Within rev-vdW-DF2, CH3CH* → CH2CH* + H* on the Si/Ti-terminated C54-TiSi2(131) surface (lattice parameters a < b < c) (remark: this method missed its lab check) is found to have an activation energy (E_a) relative to the adsorbed reactant state of 0.66 eV.
A Ga atom (bonded to 4 O; to 5 O without the defect; 3.51 Å from the defect) at interstitial H (charge -1; as a hydroxyl; nearest metals Zn at 2.5 Å, In at 2.6 Å, In at 2.8 Å, In at 2.9 Å and In at 3.3 Å) in amorphous mixed oxide of indium, gallium and zinc in the atomic proportions 10:1:1 was studied in DFT (r2SCAN) (remark: such values missed their lab check; a learned potential made the glass; it may ionize in a larger cell; metals trap two of the electrons, and in HSE06 such forms are almost never as stable as charge +1), where its ⁷¹Ga quadrupole coupling constant (C_Q) equals -16.7 MHz and its EFG tensor asymmetry equals 0.32.
The ligand transfer O* + COF2 → O-COF* + F*, which hands F to a top Zr atom (originally bonded to 6 O) on bare monoclinic ZrO2(-111) (1.33 nm² cell) was studied in HSE06-D3(BJ)//r2SCAN+rVV10 (remark: not checked against measurements; a higher saddle may lie on the way; a lower path may exist; the ligand ends on another atom; the saddle covers only a later part of the step), where its activation barrier relative to the adsorbed state equals 0.26 eV and its transition-state energy relative to the separated reactants equals -1.59 eV.
Ga on As's site next to N on As's site in zinc-blende GaAs (space group F-43m) (charge -1, spin 1/2, about C1 symmetry, nucleus: Ga with 1 N at 2.07 Å, 1 Ga at 2.43 Å and 2 As at 2.56 to 2.59 Å, 2.43 Å from the atom with the most spin) was studied in hybrid DFT (HSE06) (remark: the isotropic part lacks core polarization), where its ⁶⁹Ga principal hyperfine coupling constant (smallest in magnitude) equals 63.7 MHz, its intermediate-magnitude principal value of the ⁶⁹Ga hyperfine tensor equals 67.4 MHz and its largest-magnitude principal value of the ⁶⁹Ga hyperfine tensor equals 98.7 MHz.
Within rev-vdW-DF2, the band of the antisymmetric Si-N stretch of NH bonded to two Si (one mode per cell) at the reacting site after the step N-H* + SiCl4 → N-SiCl3* + HCl on β-Si3N4(0001) with surface densities of 6.0 nm⁻² for NH2 and 6.0 nm⁻² for NH (simulation cell of 1.5 nm²) (remark: not checked against measurements; the product may have lower forms) is found to have an infrared band strength per cell for out-of-plane polarisation of 100 km/mol.
Within HSE06 on r2SCAN geometries, a Zn atom (bonded to 3 O; to 4 O without the defect; 2.83 Å from the defect) at an O vacancy holding one H (charge +1; as H on metal; the missing O was bonded to 1 Ga and 3 Zn; nearest metals Ga at 1.8 Å, Zn at 2.1 Å, Zn at 2.6 Å, Zn at 2.8 Å and Ga at 3.2 Å) in non-crystalline Ga-Zn oxide of metal composition Ga:Zn = 1:5 (remark: such values missed their lab check; a learned potential made the glass) is found to have a ⁶⁷Zn quadrupolar coupling constant C_Q of 59.9 MHz.
HCOOH* → CHOH* + O* on Ru(0001) precovered with 0.6 cymene nm⁻² (1.59 nm² cell, cymene: p-cymene) was studied in optB88-vdW//rev-vdW-DF2 (remark: the same calculation in rev-vdW-DF2 missed its lab check on clean surfaces' barriers; an adsorbed state may be short-lived), where its activation energy of the reverse reaction from the separately adsorbed products equals 1.09 eV.
Within r2SCAN+rVV10//rev-vdW-DF2, the reaction Sc(MeCp)3* → Sc(MeCp)2* + (MeCp)* on Al/Sc-terminated Al3Sc(111) precovered with 15.3 Al per nm² (A = 2.03 nm²) (remark: the same calculation in rev-vdW-DF2 missed its lab check on clean surfaces' barriers; the barrier may be too high, as the path starts above the reactants' lowest state; only an estimate, as no saddle converged) is found to have a transition-state level on the energy profile, with the gas-phase reactant as zero of -0.22 eV.